compound  symmetry  theory  remark  result
Ba4FeNbO8  P21/c  HSE06  -  calculated direct band gap 4.12 eV
C12H9F3N2Si  P-1  HSE06  -  calculated direct band gap 2.52 eV; calculated SOC-corrected band gap 2.40 eV
Ba6BiP2Br3  C2/m  r2SCAN+rVV10  -  calculated direct band gap 0.77 eV; calculated SOC-corrected band gap 0.52 eV
CrTiO4  C2/m  HSE06  -  calculated direct band gap 2.24 eV
CsNpSn2Br8  P-1  HSE06  -  calculated direct band gap 3.06 eV
Cs2Na2BaF7  C2/m  HSE06  -  calculated direct band gap 1.00 eV
SnPO4  C2/m  HSE06  -  calculated direct band gap 4.84 eV; calculated SOC-corrected band gap 4.54 eV; calculated min. direct gap (incl. SOC) 4.82 eV
TlHgGaF6  P312  HSE06  -  calculated direct band gap 4.16 eV; calculated SOC-corrected band gap 3.87 eV; calculated min. direct gap (incl. SOC) 4.14 eV
AgSeH  Ama2  HSE06  -  calculated direct band gap 1.30 eV; calculated SOC-corrected band gap 1.29 eV
Fr2TlAlH6  Fm-3m  HSE06  -  calculated direct band gap 2.74 eV; calculated SOC-corrected band gap 1.63 eV; calculated min. direct gap (incl. SOC) 2.13 eV
Ca2N2At  C2/c  HSE06  -  calculated direct band gap 1.12 eV; calculated SOC-corrected band gap 0.91 eV
Na2Sm2PaS6  C2/m  HSE06  4f levels left out  calculated direct band gap 1.77 eV
Sr2Ca2Bi2O  I4/mmm  HSE06  -  calculated direct band gap 1.46 eV; calculated SOC-corrected band gap 0.75 eV; calculated min. direct gap (incl. SOC) 0.89 eV
K3PdSc2O6  C2/m  r2SCAN  -  calculated direct band gap 1.30 eV
SrPdVO5  P-1  HSE06  -  calculated direct band gap 1.86 eV
FrBi2Cl7  Cmmm  HSE06  -  calculated direct band gap 2.88 eV; calculated SOC-corrected band gap 1.96 eV; calculated min. direct gap (incl. SOC) 2.05 eV
Li3GaAs2  Ibam  r2SCAN  -  calculated direct band gap 0.72 eV
K2NbI4Br2  C2/m  HSE06  -  calculated direct band gap 1.49 eV
Rb6PbBr8  R-3  HSE06  -  calculated direct band gap 4.99 eV; calculated SOC-corrected band gap 4.10 eV; calculated min. direct gap (incl. SOC) 4.16 eV
CsZnPuCl6  P312  HSE06  -  calculated direct band gap 3.67 eV
NaHgBr3  P-1  HSE06  -  calculated direct band gap 3.29 eV; calculated SOC-corrected band gap 3.11 eV; calculated min. direct gap (incl. SOC) 3.24 eV
Ra2AmSnO6  Fm-3m  r2SCAN  -  calculated direct band gap 0.87 eV; calculated SOC-corrected band gap 0.61 eV
K2PbMnCl6  C2/m  HSE06  -  calculated direct band gap 4.51 eV; calculated SOC-corrected band gap 3.84 eV
Ca5NpN5  C2/m  HSE06  -  calculated direct band gap 1.82 eV